Simulation summary

formula  space group  method  volume per atom [A^3/atom]
Cd3SSeTe  Imm2  Stillinger-Weber (force field)  28.6
Ba3CaS4  Cmmm  PET-OMat-S (machine-learned potential)  31.1